Q: What does GGA-PBEsol give for Ir2P (Fm-3m)?
A: The E_form is -0.44 eV atom⁻¹.

Task: estimate the r2SCAN meta-GGA result for Sr2CaOs9Pt3Sb36 (P-3).
Answer: E_form -0.33 eV atom⁻¹

Q: What does r2SCAN meta-GGA give for Ir4Si (Cmmm)?
A: The E_form is -0.13 eV atom⁻¹.

Q: What does r²SCAN+rVV10 give for CsGaS2-mC16?
A: The E_form is -1.26 eV atom⁻¹.

Q: What does GGA-PBEsol give for Na2BaCaBi3 (P213)?
A: The E_form is -0.52 eV atom⁻¹.

Q: What does r2SCAN meta-GGA give for Na2ZnSn5 (Cc)?
A: The E_form is -0.17 eV atom⁻¹.

Q: What does r2SCAN meta-GGA give for ErFe2Ge2C (P4/mmm)?
A: The E_form is -0.22 eV atom⁻¹.

Q: What does r²SCAN+rVV10 give for KCdWTe2Cl3 (R3)?
A: The E_form is -1.10 eV atom⁻¹.

Q: What does r²SCAN+rVV10 give for ZrTeS (P21/m)?
A: The E_form is -1.41 eV atom⁻¹.

Task: estimate the GGA-PBEsol result for ScAlSi (Cmcm).
Answer: E_form -0.54 eV atom⁻¹

Task: estimate the r2SCAN meta-GGA result for Co5Ga8 (P4/mmm).
Answer: E_form -0.20 eV atom⁻¹

Q: What does r2SCAN meta-GGA give for ordered NiSb0.5As0.5 (Pmmn)?
A: The E_form is -0.26 eV atom⁻¹.

Q: What does r2SCAN meta-GGA give for La3Th4N7 (R3)?
A: The E_form is -1.69 eV atom⁻¹.

Task: estimate the r²SCAN+U result for Ac3BiFe4O12 (R3).
Answer: E_form -2.51 eV atom⁻¹

Task: estimate the r2SCAN meta-GGA result for Be4Si11H21 (P-1).
Answer: E_form 0.01 eV atom⁻¹

Task: estimate the r²SCAN+rVV10 result for Ba2ErTaO6 (I4/m).
Answer: E_form -3.58 eV atom⁻¹

Q: What does r2SCAN meta-GGA give for Li2PtSb (F-43m)?
A: The E_form is -0.74 eV atom⁻¹.

Task: estimate the r2SCAN meta-GGA result for Pd5SbTe4 (R-3m).
Answer: E_form -0.32 eV atom⁻¹

Task: estimate the r2SCAN meta-GGA result for TaVSn2Sb2 (F222).
Answer: E_form -0.06 eV atom⁻¹

Q: What does r2SCAN meta-GGA give for Pa2BeB10 (Cmmm)?
A: The E_form is -0.48 eV atom⁻¹.

Task: estimate the GGA-PBEsol result for LaScPd2Bi2 (R3m).
Answer: E_form -0.90 eV atom⁻¹

Q: What does r2SCAN meta-GGA give for YScTe2Se2 (P21)?
A: The E_form is -1.51 eV atom⁻¹.

Q: What does r²SCAN+D4 give for YCBr (C2/m)?
A: The E_form is -1.30 eV atom⁻¹.

Task: estimate the r²SCAN+rVV10 result for ZnBe3Se4 (P-4m2).
Answer: E_form -0.90 eV atom⁻¹